We ran r2SCAN meta-GGA on Sc₄Co₇Ge₆ (space group Im3̄m) and found that its electronic density of states at the Fermi level N(E_F) is 0.30 per eV per atom. When Ca₂Ce₃PuN₆ (space group C2/m) is calculated with HSE06 hybrid DFT, the calculated band gap is 0.00 eV.